Computed values

amorphous gallium-zinc oxide (1:1 Ga:Zn), Zn atom (neighbours O at 1.93, 1.95, 1.95 and 2.11 Å; nearest metal Zn at 2.75 Å; 3.79 Å from the defect) at an O vacancy (charge +1; the missing O was bonded to 1 Ga and 2 Zn; nearest metals Ga at 1.6 Å, Zn at 1.8 Å, Zn at 2.3 Å, Ga at 3.1 Å and Ga at 3.5 Å)
functional: HSE06 on r2SCAN geometries
remark: a learned potential made the glass; this form is never the stable one in HSE06
s contribution to the local spin moment in the PAW sphere: -0.001 electrons
p component of the local spin magnetization in the PAW sphere: -0.001 electrons
local d spin magnetization in the PAW sphere: 0.001 electrons